Calculated properties

According to TASK, a carbon vacancy close to the interface between a SiO2 overlayer and 4H-SiC(1-100) (2.0 Å into the 4H-SiC from interface 1, at a site bonded to 4 Si) (remark: one site in one model; the same calculation in HSE06 missed its lab check) has an E(0/-2) − E_V in terms of the 4H-SiC valence band edge of 2.66 eV.